Calculated properties

Crystal & Case & Functional & Remark & Result \\
\hline
H-terminated Si(111) except at the reaction site & reaction I* + H* → HI(g) (recombinative desorption) at two neighbouring top atoms (Si-I and Si-H), 1.15 nm² cell & r²SCAN+rVV10 & this method missed its lab check on barriers; no saddle was found & ΔE‡ 3.32 eV \\
amorphous SiO₂ with an areal OH density of 4.1 groups/nm² & reaction O-H* + O-SiCl3* → (O)2SiCl2* + HCl (later ligand exchange; following O-H* + SiCl4 → O-SiCl3* + HCl; the grafted Si is bonded to one O of the surface), 1.45 nm² cell & ωB97M-V//r²SCAN+rVV10 & r2SCAN+rVV10 missed its lab check on barriers; one patch of a glass that a learned potential made & ΔE‡ 1.26 eV; reverse activation energy from the adsorbed products 1.16 eV \\